1. amorphous indium gallium oxide with an atomic In:Ga ratio of 2:1, O atom (of a hydroxyl; neighbours Ga at 1.86 Å (which has 5 O), In at 2.16 Å (5 O); H at 1.026 Å; 1.03 Å from the defect) at interstitial H (charge +1; as a hydroxyl; nearest metals In at 2.3 Å, Ga at 2.4 Å, Ga at 2.7 Å, In at 3.0 Å and In at 3.2 Å): DFT (r2SCAN) (remark: such values missed their lab check; a learned potential made the glass; the sign means little, as η is near 1) oxygen-17 quadrupolar coupling C_Q -3.85 MHz, quadrupole asymmetry parameter η 0.87